First-principles data

formula, symmetry, theory, result, experiment
Co2 Fe1 Ni1, "Cmme, orthorhombic", r2SCAN, site-projected magnetic moment of Fe 2.97 μ_B; site-projected magnetic moment of Ni 0.77 μ_B, -
Ge4 Mn1 Pt3 Sr2, "P-4m2, tetragonal", r2SCAN, site-projected magnetic moment of Mn 3.80 μ_B, -
Pd5 Pt5 Rh2, "C2/m, monoclinic", r2SCAN, site-projected magnetic moment of Rh 1.25 μ_B, -
Cs1 I6 In2 Pu1, "P1, triclinic", r²SCAN+U, site-projected magnetic moment of Pu 4.94 μ_B, -
Ca2 Ir3 Rh1 Sb4, "P-4m2, tetragonal", r2SCAN, site-projected magnetic moment of Rh 0.27 μ_B, -
Fr3Zn2F8, R-3m, r2SCAN, site-projected magnetic moment of Zn 0.12 μ_B, -
chromium orthovanadate, "P21, monoclinic", r²SCAN+U, site-projected magnetic moment of Cr 2.36 μ_B; site-projected magnetic moment of V 0.17 μ_B, "CrVO4 (Cmcm): ordered moment = 2.1 μB (for Cr, 4.2 K)"
Ca2 Fe3 Mn1 O12 Sr2, "Pm, monoclinic", r²SCAN+U, site-projected magnetic moment of Mn 2.78 μ_B, -